DFT results

| compound | space group | functional | ΔH<sub>f</sub> [eV per atom] |
|---|---|---|---|
| ScCuZnGa | F-43m | DFT-r2SCAN | -0.35 |
| BaZn<sub>4</sub>As<sub>2</sub> | Cmmm, No. 65 | r2SCAN+rVV10 | -0.47 |
| NaLiCl<sub>2</sub> | P4/mmm, No. 123 | r2SCAN+rVV10 | -2.10 |
| TiOsP | P-62m | DFT-r2SCAN | -0.91 |
| TcSO6F | P21/c | r2SCAN+rVV10 | -1.45 |
| CaSnSe2 | R-3m | DFT-r2SCAN | -1.32 |
| NH<sub>4</sub>Hg<sub>2</sub>I<sub>3</sub> | P-42m, No. 111 | HSE06+D3 | -0.35 |
| pyrochlore Y2Ge2O7 | Fd-3m | DFT-HSE06 | -2.71 |